Simulation summary

At the r²SCAN level, Gd₃OsO₇ (gadolinium osmium oxide) [Amm2, no. 38] shows an opposite-spin valence band edge below the VBM of 0.03 eV and an opposite-spin conduction band edge above the CBM of 0.02 eV.
At the r²SCAN level, Eu6SeO12 [R-3] shows an opposite-spin valence band edge below the VBM of 1.12 eV and an opposite-spin conduction band edge above the CBM of 1.67 eV.
According to r2SCAN+U, VOF [Ama2, no. 40] has an opposite-spin valence band edge below the VBM of 2.42 eV and an opposite-spin conduction band edge above the CBM of 1.41 eV.
At the r2SCAN+rVV10 level, C₁₆H₂₂Ce₂O₁₄P₄ [P1̄, no. 2] shows an opposite-spin valence band edge below the VBM of 2.38 eV and an opposite-spin conduction band edge above the CBM of 0.40 eV.
According to r2SCAN+U, LiPuO₂(PO₄) [P1̄, no. 2] has an opposite-spin valence band edge below the VBM of 0.05 eV and an opposite-spin conduction band edge above the CBM of 0.33 eV.
At the r2SCAN+U level, MgCrF₄ (magnesium chromium fluoride) [C2/c, no. 15] shows an opposite-spin valence band edge below the VBM of 4.21 eV and an opposite-spin conduction band edge above the CBM of 0.45 eV.
At the r2SCAN+U level, CaMoF₅ (calcium molybdenum fluoride) [C2/c, no. 15] shows an opposite-spin valence band edge below the VBM of 3.14 eV and an opposite-spin conduction band edge above the CBM of 0.33 eV.
According to r2SCAN+U, Mn₂CrO₅ (manganese chromium oxide) [P2/c, no. 13] has an opposite-spin valence band edge below the VBM of 1.68 eV and an opposite-spin conduction band edge above the CBM of 1.37 eV.
At the r2SCAN+U level, NiTcF6 [R-3] shows an opposite-spin valence band edge below the VBM of 1.71 eV and an opposite-spin conduction band edge above the CBM of 0.66 eV.
According to r²SCAN, Ba2YbTaO6 [Fm-3m] has an opposite-spin valence band edge below the VBM of 0.44 eV and an opposite-spin conduction band edge above the CBM of 2.57 eV.
According to r2SCAN+U, Cs3Zn2CoF9 [R-3m] has an opposite-spin valence band edge below the VBM of 0.76 eV and an opposite-spin conduction band edge above the CBM of 0.32 eV.
According to r2SCAN+U, K₃Fe₂O₄ (potassium iron oxide) [Fdd2, no. 43] has an opposite-spin valence band edge below the VBM of 1.28 eV and an opposite-spin conduction band edge above the CBM of 0.06 eV.
At the r2SCAN+U level, α-Ni₂P₂O₇ shows an opposite-spin valence band edge below the VBM of 0.05 eV and an opposite-spin conduction band edge above the CBM of 0.05 eV.
According to r2SCAN+U+rVV10, CoH₂Br₂ [C2/m, no. 12] has an opposite-spin valence band edge below the VBM of 0.51 eV and an opposite-spin conduction band edge above the CBM of 2.19 eV.
According to r2SCAN+rVV10, Cs3La2CeSe6 [C2/m] has an opposite-spin valence band edge below the VBM of 1.52 eV and an opposite-spin conduction band edge above the CBM of 0.04 eV.
At the r²SCAN level, RbEu(SO₄)₂ [C2/c, no. 15] shows an opposite-spin valence band edge below the VBM of 0.05 eV and an opposite-spin conduction band edge above the CBM of 3.99 eV.
At the r2SCAN+U+rVV10 level, CoTa₂F₁₂ (cobalt tantalum fluoride) [P1̄, no. 2] shows an opposite-spin valence band edge below the VBM of 1.06 eV and an opposite-spin conduction band edge above the CBM of 0.63 eV.
According to r2SCAN+U, MgTi2(PO4)3 [R-3c] has an opposite-spin valence band edge below the VBM of 2.75 eV and an opposite-spin conduction band edge above the CBM of 1.24 eV.
At the r2SCAN+U+rVV10 level, CsZn₂CrBr₈ (cesium zinc chromium bromide) [R3̄, no. 148] shows an opposite-spin valence band edge below the VBM of 0.00 eV and an opposite-spin conduction band edge above the CBM of 1.41 eV.
At the r2SCAN+U level, Na₂InCrF₈ (sodium indium chromium fluoride) [Cmmm, no. 65] shows an opposite-spin valence band edge below the VBM of 2.05 eV and an opposite-spin conduction band edge above the CBM of 0.18 eV.
At the r2SCAN+U+rVV10 level, TlMgVCl₆ (thallium magnesium vanadium chloride) [C2/c, no. 15] shows an opposite-spin valence band edge below the VBM of 0.30 eV and an opposite-spin conduction band edge above the CBM of 1.21 eV.
At the r2SCAN+rVV10 level, Cs₂CeAcS₄ (cesium cerium actinium sulfide) [P2/m, no. 10] shows an opposite-spin valence band edge below the VBM of 1.96 eV and an opposite-spin conduction band edge above the CBM of 0.05 eV.
According to r2SCAN+U, Cs₂CuF₄ (cesium copper fluoride) [Cmce, no. 64] has an opposite-spin valence band edge below the VBM of 0.25 eV and an opposite-spin conduction band edge above the CBM of 2.30 eV.
According to r2SCAN+U, KCr(C2O4)2·2H2O [C2/m] has an opposite-spin valence band edge below the VBM of 0.29 eV and an opposite-spin conduction band edge above the CBM of 0.07 eV.